cubic MnRhTe in F-43m
functional: SOGGA
net magnetic moment μ: 1.33 μB/atom